## In3Ir2 (P-3m1, No. 164)
DFT (r2SCAN) results
⟨V_Bader⟩(Ir): 22.3 Å^3
⟨V_Bader⟩(In): 17.5 Å^3